First-principles data

According to one-shot HSE06 on r²SCAN+rVV10 orbitals and geometries, a free-standing (001) film of 8 cation layers cut from tetragonal (P42/nmc) ZrO2 (indexed on a 3.6 × 3.6 × 5.2 Å cell, with 2 H2O taken up on each face per 26 Å² cell) (remark: this method missed its lab check; it may have no barrier to the lower form; sensitive to the arrangement of H; only metastable; the k-mesh can miss a band edge) has an ionisation energy I from bulk Ev (mean of top and bottom faces) of 7.58 eV.

According to one-shot HSE06 on r²SCAN+rVV10 orbitals and geometries, a free-standing (111) slab of polar orthorhombic (Pca21) HfO2 with 5 cation layers (polar axis along c, 1 HF adsorbed on each surface per 45 Å² cell) (remark: this method missed its lab check; sensitive to the arrangement of H; the k-mesh can miss a band edge) has an ionisation energy I from bulk Ev at the surface with positive bound charge of 7.40 eV and a bulk-based ionization potential (IP) of the negative polar face of 9.59 eV.

According to one-shot HSE06 on r²SCAN+rVV10 orbitals and geometries, a free-standing (001) film of 6 cation layers cut from polar orthorhombic (Pca21) Hf0.5Zr0.5O2 (polar axis c, Hf and Zr in alternate planes, at +1.5% biaxial strain, with 1 × (OH⁻ added on the positive face and H⁺ added on the negative face) per 27 Å² cell) (remark: not checked against measurements; sensitive to the arrangement of H; the k-mesh can miss a band edge) has an ionisation energy of the positively polarised face of 7.44 eV, an ionisation energy I of the surface with negative bound charge of 7.09 eV, an electron affinity of the positive polar surface of 2.24 eV, an electron affinity of the negative polar surface of 1.90 eV and a calculated VBM–CBM gap (counting any surface states) of 5.2 eV.

According to one-shot HSE06 on r²SCAN+rVV10 orbitals and geometries, a free-standing brookite TiO2(001) slab with 6 cation layers (Miller indices referred to a 9.2 × 5.4 × 5.1 Å cell, 5 HF adsorbed per 50 Å² surface cell on each side) (remark: this method missed its lab check; some molecules are loosely bound and turn easily; sensitive to the arrangement of H; the k-mesh can miss a band edge) has an ionisation energy I from bulk Ev (mean of top and bottom faces) of 8.39 eV.